We ran harmonic transition-state theory on rev-vdW-DF2 on the reaction Ru(C6H6)(tmm)* → Ru(cyclo[CCHCHCHCHCH])(tmm)* + H* on Ru(0001) precovered with 7.5 NH per nm² (1.59 nm² cell, tmm: trimethylenemethane) (remark: this method missed its lab check on clean surfaces' barriers; the layer has a lower arrangement that the search missed; the barrier may be too high, as the path starts above the reactants' lowest state; any barrier to entering the layer is left out; may be too fast, as any rise to the separated fragments isn't counted) and found that its log10(reaction probability per collision from the gas) at 300 °C, site blocking by the layer ignored is -0.8.